First-principles data

When a neutral P vacancy (site 3 of 4) in CrSi4P4 (space group P1) (36-atom cell) is calculated with HISS, the density of electronic states g(E) within roughly 0.4 eV on either side of the Fermi level is 0.117 states/eV per atom, the spin polarisation of the electronic states near the Fermi level is -72.66 %, the net spin magnetic moment per cell is 11 μB and the highest spin magnetic moment among all atomic sites is 3.249 μB.

When a neutral Ni vacancy in TiCo2Ni (space group P4/mmm) (32-atom cell, from the pure elements) is calculated with r2SCAN meta-GGA (remark: doubtful), the E_f is 2.07 eV.

When ZnSiAsP (space group I2₁2₁2₁) is calculated with DFT (PBEsol), the bulk modulus B_0 is 83 GPa.

We ran r2SCAN+SOC on a neutral W vacancy (Vac_W) (16-fold site) in V₉W₄ (space group R-3m) (52 atoms/cell) and found that its density of electronic states g(E) within roughly 0.4 eV on either side of the Fermi level is 0.907 states/eV per atom.